Calculated properties

DFT (r2SCAN) run on Ge5Si4C in Cm, neutral Si interstitial, 30-atom cell, from the pure elements (remark: doubtful: a reported test of magnetic order or of stability may not show what is said of it) finished: formation energy E_f = -1.1 eV
hybrid DFT (HSE06) run on In₆AlSb₇ in I4̄m2, neutral Sb-site vacancy (site 1 of 4), 28-atom simulation cell, with respect to the elemental phases (remark: doubtful: it includes the strain energy of another functional's geometry) finished: formation energy E_f = 2.4 eV